Computed values

According to r2SCAN meta-GGA, CeFe2Al10 (Cmcm) has a magnetic moment of 0.00 Bohr magnetons per atom.

According to r2SCAN+rVV10, Sc2RhGa (Fm-3m) has a magnetic moment of 0.00 Bohr magnetons per atom.

According to DFT-LDA, AlAs has a magnetic moment of 0.00 Bohr magnetons per atom.

According to r2SCAN meta-GGA, Sr3Al2O6 (R-3c) has a magnetic moment of 0.00 Bohr magnetons per atom.

According to DFT (PBEsol), SrNi$_{2}$Cd (Pmma) has a magnetic moment of 0.00 Bohr magnetons per atom.

According to r2SCAN meta-GGA, NbSi$_{15}$B$_{8}$P$_{8}$ (C2) (remark: the magnetic order is undecided) has a magnetic moment of 0.03 Bohr magnetons per atom.

According to r2SCAN meta-GGA, C (Fd-3m) has a magnetic moment of 0.00 Bohr magnetons per atom.

According to r2SCAN+rVV10, Cu$_{2}$HgSiSe$_{3}$S (Pmn2$_{1}$) has a magnetic moment of 0.00 Bohr magnetons per atom.

According to r2SCAN meta-GGA, Ti4TaIr3 (Im-3m) has a magnetic moment of 0.00 Bohr magnetons per atom.

At the r2SCAN meta-GGA level, U$_{2}$O$_{2}$Se (P-3m1) shows a magnetic moment of 0.00 Bohr magnetons per atom.

At the r2SCAN+U level, Ca$_{2}$GeO$_{4}$ (Pnma) shows a magnetic moment of 0.00 Bohr magnetons per atom.

According to r2SCAN meta-GGA, Tl$_{2}$Cu$_{2}$GeTe$_{4}$ (Fmm2) has a magnetic moment of 0.00 Bohr magnetons per atom.

At the HSE06 hybrid DFT level, zircon-type YCrO$_{4}$ shows a magnetic moment of 0.17 Bohr magnetons per atom.

According to r2SCAN meta-GGA, NiPdGe (Pnma) has a magnetic moment of 0.00 Bohr magnetons per atom.

According to r2SCAN meta-GGA, TaCo$_{6}$Al$_{5}$ (Cmmm) has a magnetic moment of 0.00 Bohr magnetons per atom.

According to DFT (PBEsol), LaCuSi (P6$_{3}$/mmc) has a magnetic moment of 0.00 Bohr magnetons per atom.

According to r2SCAN meta-GGA, V$_{3}$C$_{2}$ (Cmcm) has a magnetic moment of 0.00 Bohr magnetons per atom.

According to r2SCAN+rVV10, Mg$_{2}$TeSe (I-42d) has a magnetic moment of 0.00 Bohr magnetons per atom.

According to r2SCAN+rVV10, MgZn$_{2}$S$_{3}$ (Cc) has a magnetic moment of 0.00 Bohr magnetons per atom.

At the r2SCAN+rVV10 level, Mg$_{2}$CdZn$_{2}$Te$_{5}$ (C2) shows a magnetic moment of 0.00 Bohr magnetons per atom.

At the r2SCAN+rVV10 level, NiSO$_{4}$ (Cmcm) shows a magnetic moment of 0.00 Bohr magnetons per atom.

According to HSE06 hybrid DFT, LiV(PO4)F (P-1) (remark: the magnetic order is undecided) has a magnetic moment of 0.25 Bohr magnetons per atom.

According to vdW-DF-cx, Sn$_{2}$Sb$_{2}$Te$_{5}$ (P-3m1) has a magnetic moment of 0.00 Bohr magnetons per atom.

At the r2SCAN+rVV10 level, Hf2Te3 (R-3) shows a magnetic moment of 0.00 Bohr magnetons per atom.

According to optB86b-vdW, LiGe3AsTe5 (Cm) has a magnetic moment of 0.00 Bohr magnetons per atom.

According to r2SCAN meta-GGA, CdNiSnO4 (Imma) has a magnetic moment of 0.00 Bohr magnetons per atom.

According to revTPSS, Sc$_{8}$FeCu$_{2}$ (C2/m) has a magnetic moment of 0.00 Bohr magnetons per atom.

According to r2SCAN+D4, NbSe$_{5}$ (Cmcm) has a magnetic moment of 0.00 Bohr magnetons per atom.

At the r2SCAN meta-GGA level, MgHgZn$_{2}$S$_{4}$ (I-4) shows a magnetic moment of 0.00 Bohr magnetons per atom.

According to r2SCAN meta-GGA, Sr$_{7}$CaMn$_{4}$Fe$_{4}$O$_{24}$ (R3m) has a magnetic moment of 0.55 Bohr magnetons per atom.

At the HSE06 hybrid DFT level, orthorhombic perovskite NdVO$_{3}$ (remark: 4f moments left out) shows a magnetic moment of 0.00 Bohr magnetons per atom.

At the DFT (PBEsol) level, Ta$_{2}$GaC MAX phase (P6$_{3}$/mmc) shows a magnetic moment of 0.00 Bohr magnetons per atom.